Ca3MnO4 (C2/m) by PBE+U -> theoretical band gap 2.62 eV
ordered Mg0.25Zn0.75O (P3m1), Cl dopant on an O site (site 4 of 4), 1/16 substitution by PBEsol -> lattice constant a 3.287 Å, lattice constant c 10.59 Å, mean distance from the doped site to its 4 nearest neighbours 2.364 Å, change in volume per atom 4.429 %